First-principles data

r²SCAN run on Nb3SnH2 (Ama2) finished: mean Bader charge (Nb) = 0.71 e, mean Bader charge (Sn) = -0.80 e, mean Bader charge (H) = -0.67 e
r²SCAN+rVV10 run on C8H10BrNO (P-1) finished: mean Bader charge (C) = 0.13 e, mean Bader charge (H) = 0.21 e, mean Bader charge (O) = -1.23 e, mean Bader charge (N) = -1.19 e, mean Bader charge (Br) = -0.73 e
r²SCAN run on Zr4Ir2N (Fd-3m) finished: mean Bader charge (Zr) = 1.63 e, mean Bader charge (Ir) = -2.31 e, mean Bader charge (N) = -1.89 e
r²SCAN+U run on Rb2PuO2Br4 (C2/m) finished: mean Bader charge (Rb) = 0.87 e, mean Bader charge (Pu) = 2.51 e, mean Bader charge (O) = -0.76 e, mean Bader charge (Br) = -0.68 e
r²SCAN run on Sc3Ni2Cu (P4/mmm) finished: mean Bader charge (Sc) = 1.49 e, mean Bader charge (Ni) = -1.55 e, mean Bader charge (Cu) = -1.36 e
r²SCAN run on Ti2ZnIn (I4/mmm) finished: mean Bader charge (Ti) = 0.92 e, mean Bader charge (Zn) = -0.86 e, mean Bader charge (In) = -0.99 e
r²SCAN run on cubic ruthenium ditelluride finished: mean Bader charge (Ru) = -0.05 e, mean Bader charge (Te) = 0.03 e
r²SCAN+rVV10 run on TlAmS2 (R-3m) finished: mean Bader charge (Tl) = 0.59 e, mean Bader charge (Am) = 1.72 e, mean Bader charge (S) = -1.15 e